Relaxed structures from a DFT study of the etch step (*N)2(*NH)Si(NH2) + HF(g) + H2O(g) → (*N)2(*NH)SiF + H2O(g) + NH3(g) (HF replacing NH2, with H2O as the proton's relay) on amorphous Si3N4 with 4.3 NH2 and 4.3 NH per nm²

They can include metastable forms, forms that only their symmetry keeps from distorting, and reference structures, such as a clean host or a free molecule. Many lattices were held, and may come from another functional. Learned potentials proposed many of the starting structures, and made any amorphous part.

A slab (1 F, 31 H, 46 N, 1 O and 31 Si atoms), relaxed in r2SCAN+rVV10 with the first 39 atoms held:
110
Lattice="10.7284 0 0 0.5929 10.8538 0 0 0 25" pbc="T T F"
H 2.188 4.547 6
H 5.754 2.33 6.18
H 10.494 4.261 6.169
H 3.997 7.335 6.398
H 6.981 8.052 6.418
H 3.483 2.948 6.589
H 6.258 10.457 6.727
H 5.228 4.859 6.786
Si 1.007 4.577 6.898
H 1.956 8.568 7.009
H 10.335 1.802 7.179
N 3.734 6.919 7.282
Si 5.192 1.868 7.478
N 3.711 2.662 7.536
N 8.811 6.255 7.483
H 2.967 10.382 7.474
N 5.474 0.144 7.553
H 8.732 0.884 7.606
H 11.187 8.916 7.608
N 0.959 6.191 7.706
Si 7.428 7.49 7.714
N 8.138 0.096 7.828
Si 4.791 5.75 7.882
Si 2.231 7.385 7.867
N 10.335 8.554 8.019
N 1.193 3.546 8.275
Si 10.277 6.88 8.401
N 3.258 10.443 8.433
Si 10.619 2.415 8.501
N 6.178 6.616 8.522
Si 6.697 0.455 8.707
N 6.376 2.136 8.839
Si 2.889 3.427 8.774
Si 9.291 9.658 8.783
Si 8.696 4.95 8.914
N 7.897 8.588 8.904
N 9.094 3.269 8.985
N 3.942 4.813 9.137
N 2.371 7.853 9.543
Si 2.269 0.798 9.611
N 0.549 1.147 9.56
Si 3.484 9.259 9.639
Si 7.492 3.038 9.828
N 9.796 5.963 9.783
N 7.278 4.748 9.903
N 3.091 2.263 9.995
N 4.978 8.634 10.019
Si 6.633 8.917 10.047
Si 6.417 6.211 10.221
N 7.109 10.536 10.341
N 9.655 10.543 10.301
Si 3.928 5.082 10.827
N 3.423 10.57 10.807
Si 10.539 0.272 10.895
Si 1.97 7.065 11.1
N 7.024 7.596 11.118
N 5.002 6.285 11.228
N 2.303 5.336 11.283
Si 10.019 5.767 11.445
N 7.764 2.473 11.463
Si 8.445 10.322 11.492
Si 3.635 2.465 11.624
Si 4.698 7.935 11.648
N 0.968 9.69 11.61
N 4.645 3.798 11.669
N 11.108 7.057 11.733
N 10.487 4.126 11.815
N 3.024 8.009 12.118
N 4.722 1.276 12.242
N 10.493 1.362 12.264
Si 9.449 2.756 12.276
N 8.98 8.86 12.33
Si 4.358 10.7 12.264
Si 1.419 4.266 12.38
Si 10.647 8.574 12.41
Si 6.434 1.713 12.46
N 2.205 2.721 12.573
H 4.705 4.143 12.644
N 8.763 6.079 12.568
Si 7.899 7.551 12.578
N 5.262 9.291 12.593
Si 2.14 9.355 12.844
N 7.382 0.366 12.882
H 8.353 5.314 13.084
Si 1.282 1.405 13.263
N 2.93 10.829 13.323
H 5.675 9.139 13.509
H 7.8 10.601 13.666
N 0.858 8.789 13.869
N 6.373 2.651 14.015
N 9.053 3.081 13.958
N 1.301 4.928 13.987
H 0.61 5.67 14.049
N 7.064 7.729 14.059
H 7.37 2.993 14.172
H 5.659 3.45 14.161
H 9.576 3.886 14.294
H 2.177 5.335 14.312
H 6.155 7.282 14.254
O 4.577 4.489 14.439
F 4.531 6.822 14.435
H 9.381 2.301 14.532
H 4.546 5.662 14.472
H 0.99 8.089 14.587
H 6.167 1.987 14.76
N 0.835 1.756 14.886
H 3.81 4.109 14.877
H 7.654 7.687 14.881
H 0.978 2.719 15.174
H 1.214 1.117 15.572

A slab (1 F, 31 H, 46 N, 1 O and 31 Si atoms), relaxed in r2SCAN+rVV10 with the first 39 atoms held:
110
Lattice="10.7284 0 0 0.5929 10.8538 0 0 0 25" pbc="T T F"
H 2.188 4.547 6
H 5.754 2.33 6.18
H 10.494 4.261 6.169
H 3.997 7.335 6.398
H 6.981 8.052 6.418
H 3.483 2.948 6.589
H 6.258 10.457 6.727
H 5.228 4.859 6.786
Si 1.007 4.577 6.898
H 1.956 8.568 7.009
H 10.335 1.802 7.179
N 3.734 6.919 7.282
Si 5.192 1.868 7.478
N 3.711 2.662 7.536
N 8.811 6.255 7.483
H 2.967 10.382 7.474
N 5.474 0.144 7.553
H 8.732 0.884 7.606
H 11.187 8.916 7.608
N 0.959 6.191 7.706
Si 7.428 7.49 7.714
N 8.138 0.096 7.828
Si 4.791 5.75 7.882
Si 2.231 7.385 7.867
N 10.335 8.554 8.019
N 1.193 3.546 8.275
Si 10.277 6.88 8.401
N 3.258 10.443 8.433
Si 10.619 2.415 8.501
N 6.178 6.616 8.522
Si 6.697 0.455 8.707
N 6.376 2.136 8.839
Si 2.889 3.427 8.774
Si 9.291 9.658 8.783
Si 8.696 4.95 8.914
N 7.897 8.588 8.904
N 9.094 3.269 8.985
N 3.942 4.813 9.137
N 2.371 7.853 9.543
Si 2.271 0.8 9.62
N 0.548 1.147 9.57
Si 3.483 9.261 9.63
Si 7.493 3.035 9.838
N 9.808 5.957 9.782
N 7.279 4.748 9.905
N 3.08 2.277 10.016
N 4.979 8.637 9.986
Si 6.631 8.921 10.036
Si 6.413 6.206 10.215
N 7.11 10.534 10.339
N 9.656 10.53 10.303
Si 3.915 5.089 10.82
N 3.43 10.563 10.806
Si 10.535 0.265 10.897
Si 1.968 7.06 11.099
N 6.998 7.603 11.12
N 4.986 6.292 11.201
N 2.29 5.332 11.267
Si 10.026 5.737 11.45
N 7.766 2.474 11.473
Si 8.442 10.308 11.489
Si 3.663 2.466 11.639
Si 4.719 7.942 11.609
N 0.978 9.676 11.599
N 4.641 3.814 11.66
N 10.515 4.091 11.792
N 0.384 7.04 11.761
N 3.041 7.987 12.135
N 4.743 1.271 12.231
N 10.479 1.34 12.287
Si 9.434 2.754 12.306
N 8.988 8.848 12.33
Si 4.379 10.699 12.259
Si 1.438 4.262 12.381
Si 10.656 8.567 12.409
Si 6.459 1.705 12.505
H 5.04 4.212 12.514
N 8.745 6.043 12.534
N 2.225 2.697 12.615
Si 7.924 7.532 12.551
N 5.258 9.281 12.585
H 8.096 5.313 12.825
Si 2.156 9.356 12.831
N 7.38 0.333 12.872
Si 1.268 1.375 13.24
N 2.946 10.824 13.308
H 5.791 9.099 13.435
F 6.308 5.05 13.686
H 7.935 10.653 13.728
H 6.311 3.803 13.863
N 1.558 4.994 13.943
N 0.865 8.813 13.867
N 6.319 2.649 14.009
N 9.019 3.041 13.97
H 1.304 5.974 13.967
N 7.066 7.723 14.039
H 8.796 4.015 14.16
H 3.203 3.009 14.309
H 6.578 6.861 14.294
H 7.207 2.516 14.514
H 9.834 2.805 14.544
H 5.479 2.451 14.564
H 0.962 8.156 14.629
H 1.084 4.501 14.693
H 7.675 7.988 14.805
N 0.791 1.788 14.852
O 3.688 3.057 15.159
H 0.207 1.074 15.277
H 3.704 4.009 15.317
H 1.588 1.949 15.463

A slab (1 F, 31 H, 46 N, 1 O and 31 Si atoms), relaxed in r2SCAN+rVV10 with the first 39 atoms held:
110
Lattice="10.7284 0 0 0.5929 10.8538 0 0 0 25" pbc="T T F"
H 2.188 4.547 6
H 5.754 2.33 6.18
H 10.494 4.261 6.169
H 3.997 7.335 6.398
H 6.981 8.052 6.418
H 3.483 2.948 6.589
H 6.258 10.457 6.727
H 5.228 4.859 6.786
Si 1.007 4.577 6.898
H 1.956 8.568 7.009
H 10.335 1.802 7.179
N 3.734 6.919 7.282
Si 5.192 1.868 7.478
N 3.711 2.662 7.536
N 8.811 6.255 7.483
H 2.967 10.382 7.474
N 5.474 0.144 7.553
H 8.732 0.884 7.606
H 11.187 8.916 7.608
N 0.959 6.191 7.706
Si 7.428 7.49 7.714
N 8.138 0.096 7.828
Si 4.791 5.75 7.882
Si 2.231 7.385 7.867
N 10.335 8.554 8.019
N 1.193 3.546 8.275
Si 10.277 6.88 8.401
N 3.258 10.443 8.433
Si 10.619 2.415 8.501
N 6.178 6.616 8.522
Si 6.697 0.455 8.707
N 6.376 2.136 8.839
Si 2.889 3.427 8.774
Si 9.291 9.658 8.783
Si 8.696 4.95 8.914
N 7.897 8.588 8.904
N 9.094 3.269 8.985
N 3.942 4.813 9.137
N 2.371 7.853 9.543
Si 2.264 0.796 9.617
N 0.546 1.143 9.564
Si 3.487 9.264 9.63
N 9.803 5.962 9.788
Si 7.5 3.014 9.868
N 7.276 4.738 9.902
N 3.074 2.263 10.002
N 4.979 8.627 9.993
Si 6.637 8.92 10.033
Si 6.419 6.193 10.217
N 7.099 10.531 10.339
N 9.659 10.521 10.298
Si 3.903 5.11 10.815
N 3.441 10.569 10.812
Si 10.529 0.275 10.895
Si 1.962 7.078 11.098
N 7.014 7.597 11.108
N 5.003 6.287 11.246
N 2.282 5.354 11.27
Si 10.047 5.734 11.446
N 7.811 2.417 11.464
Si 8.432 10.362 11.477
Si 3.667 2.452 11.613
N 4.605 3.812 11.593
Si 4.708 7.95 11.612
N 0.975 9.686 11.598
N 10.524 4.103 11.844
N 11.11 7.058 11.753
N 3.036 7.999 12.141
N 4.742 1.292 12.285
N 10.49 1.352 12.276
Si 9.395 2.74 12.295
N 8.969 8.87 12.336
Si 4.378 10.718 12.276
H 5.072 4.08 12.447
Si 1.454 4.266 12.389
Si 10.64 8.583 12.402
N 8.733 6.038 12.508
Si 7.93 7.527 12.526
N 2.238 2.702 12.603
N 5.244 9.283 12.605
Si 6.431 1.737 12.765
Si 2.144 9.371 12.835
N 7.425 0.355 12.891
Si 1.257 1.398 13.229
H 8.635 5.384 13.27
N 2.936 10.836 13.322
F 6.349 3.248 13.414
H 5.878 9.156 13.387
H 8.079 10.636 13.719
H 1.383 6.001 13.95
N 0.851 8.821 13.867
N 8.935 2.966 13.952
N 1.607 5.012 13.957
N 7.063 7.679 14.032
H 8.175 3.589 14.174
H 6.338 6.991 14.211
H 3.247 2.935 14.257
H 9.718 3.054 14.59
H 0.951 8.153 14.619
H 1.069 4.549 14.683
N 5.921 1.346 14.767
N 0.778 1.875 14.823
H 7.675 7.708 14.84
H 5.597 0.402 14.955
H 5.181 2.005 15.042
O 3.644 3.118 15.137
H 0.096 1.248 15.239
H 3.425 4.056 15.225
H 6.742 1.525 15.341
H 1.566 1.975 15.457

A slab (1 F, 31 H, 46 N, 1 O and 31 Si atoms), relaxed in r2SCAN+rVV10 with the first 39 atoms held:
110
Lattice="10.7284 0 0 0.5929 10.8538 0 0 0 25" pbc="T T F"
H 2.188 4.547 6
H 5.754 2.33 6.18
H 10.494 4.261 6.169
H 3.997 7.335 6.398
H 6.981 8.052 6.418
H 3.483 2.948 6.589
H 6.258 10.457 6.727
H 5.228 4.859 6.786
Si 1.007 4.577 6.898
H 1.956 8.568 7.009
H 10.335 1.802 7.179
N 3.734 6.919 7.282
Si 5.192 1.868 7.478
N 3.711 2.662 7.536
N 8.811 6.255 7.483
H 2.967 10.382 7.474
N 5.474 0.144 7.553
H 8.732 0.884 7.606
H 11.187 8.916 7.608
N 0.959 6.191 7.706
Si 7.428 7.49 7.714
N 8.138 0.096 7.828
Si 4.791 5.75 7.882
Si 2.231 7.385 7.867
N 10.335 8.554 8.019
N 1.193 3.546 8.275
Si 10.277 6.88 8.401
N 3.258 10.443 8.433
Si 10.619 2.415 8.501
N 6.178 6.616 8.522
Si 6.697 0.455 8.707
N 6.376 2.136 8.839
Si 2.889 3.427 8.774
Si 9.291 9.658 8.783
Si 8.696 4.95 8.914
N 7.897 8.588 8.904
N 9.094 3.269 8.985
N 3.942 4.813 9.137
N 2.371 7.853 9.543
Si 2.253 0.796 9.612
N 0.535 1.145 9.572
Si 3.482 9.259 9.633
Si 7.494 3.034 9.823
N 9.804 5.957 9.787
N 7.271 4.74 9.885
N 3.088 2.259 9.987
N 4.979 8.641 10.03
Si 6.642 8.91 10.044
Si 6.429 6.204 10.218
N 7.101 10.53 10.344
N 9.64 10.521 10.319
Si 3.923 5.099 10.822
N 3.398 10.559 10.806
Si 10.515 0.273 10.912
Si 1.957 7.073 11.105
N 7.048 7.586 11.092
N 5.012 6.285 11.24
N 2.299 5.348 11.274
N 7.754 2.452 11.442
Si 10.02 5.746 11.455
Si 8.423 10.317 11.515
Si 3.641 2.452 11.612
N 4.639 3.796 11.635
Si 4.708 7.938 11.641
N 0.951 9.682 11.621
N 10.517 4.107 11.829
N 11.099 7.057 11.754
N 4.725 1.26 12.199
N 3.03 7.99 12.156
Si 4.358 10.698 12.242
N 10.458 1.357 12.289
Si 9.403 2.778 12.305
Si 6.431 1.713 12.44
Si 1.448 4.255 12.368
Si 10.618 8.573 12.432
N 8.938 8.853 12.375
N 2.205 2.689 12.538
H 4.976 4.099 12.542
N 8.701 6.002 12.508
Si 7.895 7.489 12.571
N 5.273 9.285 12.601
Si 2.128 9.364 12.848
N 7.363 0.378 12.898
Si 1.259 1.416 13.234
H 8.62 5.292 13.237
N 2.937 10.83 13.325
H 5.456 9.178 13.593
F 6.228 2.687 13.728
H 7.741 10.648 13.697
N 8.935 3.269 13.89
N 1.618 4.988 13.939
H 1.594 6.002 13.93
N 0.846 8.808 13.882
N 7.01 7.484 14.037
H 8.134 2.831 14.32
H 9.731 3.202 14.521
H 6.985 6.637 14.585
H 6.907 8.3 14.623
H 0.988 4.643 14.657
H 0.926 8.159 14.652
N 0.828 1.956 14.812
H 4.284 3.05 14.828
H 3.076 4.001 14.845
H 4.612 10.686 15.206
H 0.238 1.326 15.344
H 5.404 0.631 15.445
H 1.655 2.197 15.36
O 3.587 3.38 15.407
N 5.593 10.551 15.458
H 5.595 10.265 16.433

A slab (1 F, 31 H, 46 N, 1 O and 31 Si atoms), relaxed in r2SCAN+rVV10 with the first 39 atoms held:
110
Lattice="10.7284 0 0 0.5929 10.8538 0 0 0 25" pbc="T T F"
H 2.188 4.547 6
H 5.754 2.33 6.18
H 10.494 4.261 6.169
H 3.997 7.335 6.398
H 6.981 8.052 6.418
H 3.483 2.948 6.589
H 6.258 10.457 6.727
H 5.228 4.859 6.786
Si 1.007 4.577 6.898
H 1.956 8.568 7.009
H 10.335 1.802 7.179
N 3.734 6.919 7.282
Si 5.192 1.868 7.478
N 3.711 2.662 7.536
N 8.811 6.255 7.483
H 2.967 10.382 7.474
N 5.474 0.144 7.553
H 8.732 0.884 7.606
H 11.187 8.916 7.608
N 0.959 6.191 7.706
Si 7.428 7.49 7.714
N 8.138 0.096 7.828
Si 4.791 5.75 7.882
Si 2.231 7.385 7.867
N 10.335 8.554 8.019
N 1.193 3.546 8.275
Si 10.277 6.88 8.401
N 3.258 10.443 8.433
Si 10.619 2.415 8.501
N 6.178 6.616 8.522
Si 6.697 0.455 8.707
N 6.376 2.136 8.839
Si 2.889 3.427 8.774
Si 9.291 9.658 8.783
Si 8.696 4.95 8.914
N 7.897 8.588 8.904
N 9.094 3.269 8.985
N 3.942 4.813 9.137
N 2.371 7.853 9.543
Si 2.258 0.796 9.614
N 0.538 1.139 9.562
Si 3.485 9.261 9.636
Si 7.495 3.033 9.83
N 9.804 5.959 9.787
N 7.27 4.74 9.884
N 3.077 2.264 9.998
N 4.981 8.641 10.034
Si 6.644 8.909 10.044
Si 6.424 6.202 10.218
N 7.099 10.53 10.343
N 9.641 10.524 10.314
Si 3.909 5.107 10.816
N 3.414 10.563 10.808
Si 10.522 0.265 10.898
Si 1.956 7.075 11.109
N 7.046 7.582 11.09
N 5.008 6.283 11.243
N 2.286 5.349 11.267
N 7.776 2.463 11.453
Si 10.028 5.746 11.451
Si 8.421 10.333 11.511
Si 3.641 2.452 11.622
N 4.628 3.8 11.611
Si 4.708 7.939 11.645
N 0.956 9.677 11.611
N 10.524 4.116 11.837
N 11.1 7.057 11.767
N 4.732 1.269 12.221
N 3.031 7.994 12.155
N 10.474 1.356 12.267
Si 9.43 2.774 12.277
Si 4.37 10.701 12.255
Si 1.462 4.266 12.4
Si 10.616 8.58 12.429
N 8.936 8.858 12.366
Si 6.441 1.751 12.505
H 4.995 4.13 12.494
N 8.699 6.001 12.496
N 2.218 2.694 12.584
Si 7.895 7.494 12.564
N 5.279 9.281 12.617
Si 2.132 9.366 12.845
N 7.386 0.394 12.9
Si 1.262 1.394 13.228
H 8.632 5.328 13.253
N 2.942 10.829 13.316
H 5.432 9.139 13.61
H 7.773 10.647 13.69
N 6.213 2.755 13.934
N 8.985 3.2 13.908
N 0.841 8.825 13.878
H 6.848 3.546 14.017
N 1.622 4.978 13.957
N 7.017 7.462 14.035
H 5.253 3.021 14.117
H 1.345 5.943 14.073
H 8.591 2.429 14.44
H 9.825 3.478 14.409
H 7.083 6.62 14.588
H 6.97 8.273 14.639
H 0.919 8.193 14.661
N 0.767 1.819 14.831
H 1.366 4.412 14.756
H 10.692 1.29 15.155
H 6.624 1.855 15.261
H 1.511 1.685 15.508
F 6.442 9.982 15.452
H 6.876 10.823 15.747
O 6.933 1.244 16.021
H 6.625 1.644 16.841

A slab (1 F, 31 H, 46 N, 1 O and 31 Si atoms), relaxed in r2SCAN+rVV10 with the first 39 atoms held:
110
Lattice="10.7284 0 0 0.5929 10.8538 0 0 0 25" pbc="T T F"
H 2.188 4.547 6
H 5.754 2.33 6.18
H 10.494 4.261 6.169
H 3.997 7.335 6.398
H 6.981 8.052 6.418
H 3.483 2.948 6.589
H 6.258 10.457 6.727
H 5.228 4.859 6.786
Si 1.007 4.577 6.898
H 1.956 8.568 7.009
H 10.335 1.802 7.179
N 3.734 6.919 7.282
Si 5.192 1.868 7.478
N 3.711 2.662 7.536
N 8.811 6.255 7.483
H 2.967 10.382 7.474
N 5.474 0.144 7.553
H 8.732 0.884 7.606
H 11.187 8.916 7.608
N 0.959 6.191 7.706
Si 7.428 7.49 7.714
N 8.138 0.096 7.828
Si 4.791 5.75 7.882
Si 2.231 7.385 7.867
N 10.335 8.554 8.019
N 1.193 3.546 8.275
Si 10.277 6.88 8.401
N 3.258 10.443 8.433
Si 10.619 2.415 8.501
N 6.178 6.616 8.522
Si 6.697 0.455 8.707
N 6.376 2.136 8.839
Si 2.889 3.427 8.774
Si 9.291 9.658 8.783
Si 8.696 4.95 8.914
N 7.897 8.588 8.904
N 9.094 3.269 8.985
N 3.942 4.813 9.137
N 2.371 7.853 9.543
Si 2.258 0.797 9.614
N 0.538 1.143 9.568
Si 3.481 9.262 9.637
Si 7.496 3.031 9.834
N 9.802 5.962 9.785
N 7.27 4.739 9.887
N 3.08 2.264 9.997
N 4.977 8.644 10.037
Si 6.64 8.907 10.038
Si 6.422 6.201 10.219
N 7.094 10.526 10.336
N 9.64 10.536 10.312
Si 3.911 5.104 10.818
N 3.409 10.564 10.808
Si 10.52 0.273 10.903
Si 1.959 7.075 11.109
N 7.039 7.585 11.09
N 5.004 6.285 11.24
N 2.287 5.349 11.266
Si 10.029 5.75 11.449
N 7.78 2.461 11.463
Si 8.417 10.331 11.496
Si 3.639 2.452 11.622
N 4.63 3.799 11.618
Si 4.707 7.94 11.647
N 0.951 9.681 11.61
N 10.528 4.118 11.82
N 11.102 7.06 11.764
N 4.729 1.266 12.219
N 3.028 7.998 12.155
N 10.467 1.359 12.281
Si 9.434 2.788 12.279
Si 4.364 10.701 12.256
Si 1.461 4.268 12.397
Si 10.612 8.58 12.424
N 8.932 8.857 12.352
Si 6.434 1.757 12.507
H 4.982 4.117 12.511
N 8.706 6.009 12.5
N 2.216 2.696 12.58
Si 7.89 7.493 12.563
N 5.275 9.28 12.628
Si 2.125 9.368 12.846
N 7.358 0.374 12.897
Si 1.263 1.399 13.236
H 8.61 5.31 13.231
N 2.936 10.83 13.316
H 5.354 9.134 13.631
H 7.558 10.561 13.558
N 9.006 3.272 13.897
N 0.831 8.831 13.877
N 6.224 2.723 13.951
N 1.603 4.974 13.955
N 7.01 7.447 14.031
H 6.814 3.542 14.06
H 1.322 5.935 14.088
H 5.266 2.914 14.218
H 9.849 3.565 14.385
H 8.573 2.569 14.484
H 7.15 6.635 14.615
H 6.869 8.265 14.611
H 0.914 8.195 14.657
N 0.789 1.844 14.838
H 1.396 4.398 14.759
H 7.96 0.56 15.236
H 10.718 1.332 15.194
H 6.842 1.62 15.216
H 1.543 1.733 15.509
F 6.237 9.958 15.462
H 6.86 10.686 15.706
O 7.267 0.925 15.806

A slab (1 F, 31 H, 46 N, 1 O and 31 Si atoms), relaxed in r2SCAN+rVV10 with the first 39 atoms held:
110
Lattice="10.7284 0 0 0.5929 10.8538 0 0 0 25" pbc="T T F"
H 2.188 4.547 6
H 5.754 2.33 6.18
H 10.494 4.261 6.169
H 3.997 7.335 6.398
H 6.981 8.052 6.418
H 3.483 2.948 6.589
H 6.258 10.457 6.727
H 5.228 4.859 6.786
Si 1.007 4.577 6.898
H 1.956 8.568 7.009
H 10.335 1.802 7.179
N 3.734 6.919 7.282
Si 5.192 1.868 7.478
N 3.711 2.662 7.536
N 8.811 6.255 7.483
H 2.967 10.382 7.474
N 5.474 0.144 7.553
H 8.732 0.884 7.606
H 11.187 8.916 7.608
N 0.959 6.191 7.706
Si 7.428 7.49 7.714
N 8.138 0.096 7.828
Si 4.791 5.75 7.882
Si 2.231 7.385 7.867
N 10.335 8.554 8.019
N 1.193 3.546 8.275
Si 10.277 6.88 8.401
N 3.258 10.443 8.433
Si 10.619 2.415 8.501
N 6.178 6.616 8.522
Si 6.697 0.455 8.707
N 6.376 2.136 8.839
Si 2.889 3.427 8.774
Si 9.291 9.658 8.783
Si 8.696 4.95 8.914
N 7.897 8.588 8.904
N 9.094 3.269 8.985
N 3.942 4.813 9.137
N 2.371 7.853 9.543
Si 2.259 0.797 9.616
N 0.538 1.136 9.56
Si 3.487 9.26 9.635
Si 7.496 3.031 9.831
N 9.8 5.965 9.784
N 7.269 4.738 9.883
N 3.066 2.271 10.011
N 4.982 8.639 10.033
Si 6.645 8.909 10.044
Si 6.424 6.201 10.216
N 7.099 10.529 10.345
N 9.641 10.524 10.315
Si 3.909 5.104 10.816
N 3.42 10.563 10.805
Si 10.523 0.264 10.897
Si 1.96 7.072 11.109
N 7.044 7.582 11.089
N 5.007 6.282 11.239
N 2.288 5.344 11.272
Si 10.027 5.747 11.444
N 7.781 2.46 11.453
Si 8.422 10.331 11.513
Si 3.639 2.455 11.636
N 4.628 3.8 11.614
Si 4.714 7.938 11.644
N 0.957 9.675 11.61
N 10.525 4.113 11.802
N 11.105 7.051 11.77
N 4.735 1.271 12.23
N 3.034 7.989 12.157
N 10.482 1.36 12.263
Si 9.438 2.779 12.268
Si 4.376 10.7 12.252
Si 1.441 4.266 12.401
Si 10.618 8.576 12.428
N 8.937 8.853 12.365
Si 6.449 1.75 12.514
H 5.036 4.128 12.479
N 8.698 5.994 12.487
N 2.223 2.708 12.621
Si 7.896 7.487 12.561
N 5.285 9.279 12.615
Si 2.135 9.365 12.843
N 7.393 0.391 12.906
Si 1.263 1.387 13.239
H 8.653 5.332 13.256
N 2.949 10.826 13.31
H 5.438 9.145 13.609
H 7.752 10.64 13.687
N 6.228 2.755 13.939
N 9.015 3.229 13.897
N 0.843 8.825 13.878
H 6.877 3.533 14.038
N 1.404 4.965 13.977
H 1.451 5.972 14.049
N 7.015 7.437 14.031
H 5.272 3.038 14.12
H 8.644 2.454 14.439
H 9.858 3.544 14.378
H 7.127 6.602 14.588
H 6.959 8.247 14.635
H 1.945 4.517 14.701
H 0.917 8.184 14.655
N 0.741 1.737 14.846
H 10.68 1.162 15.121
H 6.416 1.883 15.369
F 6.464 9.954 15.387
H 1.473 1.595 15.534
H 6.676 10.845 15.78
O 6.388 1.324 16.218
H 7.25 1.391 16.638

A slab (1 F, 31 H, 46 N, 1 O and 31 Si atoms), relaxed in r2SCAN+rVV10 with the first 39 atoms held:
110
Lattice="10.7284 0 0 0.5929 10.8538 0 0 0 25" pbc="T T F"
H 2.188 4.547 6
H 5.754 2.33 6.18
H 10.494 4.261 6.169
H 3.997 7.335 6.398
H 6.981 8.052 6.418
H 3.483 2.948 6.589
H 6.258 10.457 6.727
H 5.228 4.859 6.786
Si 1.007 4.577 6.898
H 1.956 8.568 7.009
H 10.335 1.802 7.179
N 3.734 6.919 7.282
Si 5.192 1.868 7.478
N 3.711 2.662 7.536
N 8.811 6.255 7.483
H 2.967 10.382 7.474
N 5.474 0.144 7.553
H 8.732 0.884 7.606
H 11.187 8.916 7.608
N 0.959 6.191 7.706
Si 7.428 7.49 7.714
N 8.138 0.096 7.828
Si 4.791 5.75 7.882
Si 2.231 7.385 7.867
N 10.335 8.554 8.019
N 1.193 3.546 8.275
Si 10.277 6.88 8.401
N 3.258 10.443 8.433
Si 10.619 2.415 8.501
N 6.178 6.616 8.522
Si 6.697 0.455 8.707
N 6.376 2.136 8.839
Si 2.889 3.427 8.774
Si 9.291 9.658 8.783
Si 8.696 4.95 8.914
N 7.897 8.588 8.904
N 9.094 3.269 8.985
N 3.942 4.813 9.137
N 2.371 7.853 9.543
Si 2.265 0.796 9.617
N 0.545 1.139 9.557
Si 3.486 9.26 9.634
Si 7.494 3.032 9.838
N 9.791 5.971 9.781
N 7.277 4.744 9.898
N 3.076 2.269 10.009
N 4.98 8.627 10.001
Si 6.637 8.917 10.042
Si 6.423 6.205 10.215
N 7.107 10.531 10.343
N 9.653 10.528 10.311
Si 3.929 5.092 10.825
N 3.429 10.565 10.808
Si 10.537 0.271 10.899
Si 1.971 7.069 11.104
N 7.033 7.592 11.106
N 5.011 6.285 11.237
N 2.311 5.341 11.297
Si 10.025 5.758 11.435
N 7.781 2.469 11.467
Si 8.436 10.319 11.501
Si 3.661 2.456 11.627
N 4.667 3.79 11.611
Si 4.702 7.942 11.624
N 0.965 9.685 11.614
N 11.11 7.054 11.736
N 10.507 4.12 11.777
N 3.034 8.003 12.129
N 4.74 1.269 12.247
N 10.514 1.373 12.259
Si 9.453 2.767 12.271
Si 4.373 10.702 12.268
Si 1.415 4.266 12.375
Si 10.644 8.569 12.417
N 8.97 8.851 12.358
Si 6.463 1.744 12.532
H 5.041 4.086 12.507
N 8.751 6.046 12.54
N 2.241 2.738 12.614
Si 7.907 7.519 12.561
N 5.259 9.279 12.591
Si 2.141 9.359 12.843
N 7.393 0.362 12.887
H 8.5 5.308 13.187
Si 1.284 1.401 13.274
N 2.937 10.828 13.32
H 5.783 9.127 13.45
H 7.903 10.646 13.718
N 6.288 2.757 13.949
N 9.097 3.191 13.924
N 0.864 8.785 13.87
N 1.202 4.894 13.987
H 0.585 5.7 14.007
N 7.023 7.663 14.034
H 7.152 3.285 14.115
H 6.238 7.041 14.222
H 3.28 3.403 14.299
H 9.859 3.755 14.296
H 9.024 2.376 14.528
H 4.825 3.446 14.501
H 2.041 5.154 14.495
F 4.459 6.208 14.54
H 0.991 8.098 14.601
H 4.226 5.256 14.674
H 6.171 2.15 14.761
N 0.87 1.705 14.907
O 3.965 3.819 14.858
H 7.599 7.727 14.864
H 0.85 2.67 15.213
H 1.374 1.136 15.574
